Simulation summary

crystal & system & functional & remark & kinetic energy of the departing fragment along the normal (at 15.01 fs) [eV] & kinetic energy of the departing fragment along the normal (at 30.64 fs) [eV] & kinetic energy of the departing fragment along the normal (at 47.69 fs) [eV] & kinetic energy of the departing fragment along the normal (at 65.69 fs) [eV] & kinetic energy of the departing fragment along the normal (at 86.69 fs) [eV] & kinetic energy of the departing fragment along the normal (at 107.69 fs) [eV] \\
\hline
chlorinated monoclinic HfO2(-111) (2.3 terminal Cl nm⁻², 6.9 bridging Cl nm⁻²) & recoil ejection of HfCl from the surface, 15.58 eV recoil along the outward surface normal applied to HfCl as a unit, bridging ligands included, 6 Hf-O, 1 Hf-Cl and 1 Cl-Hf surface bonds, Hf 2.88 Å beneath the topmost atom, 1.31 nm² supercell, T = 0 K, single MD trajectory, fragment taken as the kicked atoms with any ligands carried along, less any that detached & r²SCAN molecular dynamics & may be off, as the trajectory didn't conserve energy well & 13.78 & 11.14 & 8.70 & 6.98 & 5.69 & 4.40 \\